First-principles data

HSE06 gives Ba₂CuMoO₆ in I4/mmm a MFP below which phonons contribute 50% of κ_lat at 300 K (HSE06, BTE) of 11.4 nm and a four-phonon scattering fraction for heat-carrying phonons at 300 K (BTE, HSE06) of 10.3 %. Meep, on r2SCAN predicts that B₄BaOs₄ in P4₂/n has a dense-line contrast of the mask of 95.8 % and a mask's best-focus shift between two pitches of 6.4 nm. r2SCAN gives GaGe in Cmcm a mean atomic volume of 21 Å^3/atom. QSGW with the vertex gives α-silver gallium oxide a vertex-corrected QSGW band gap of 2.70 eV and a minimum vertical gap Eg,dir at the vertex-corrected QSGW level of 4.34 eV. When it is measured, the band gap is 2.38 eV (α, delafossite). When AgGaO2 (β, cristobalite structure, Pna21) is measured, the band gap is 2.18 eV.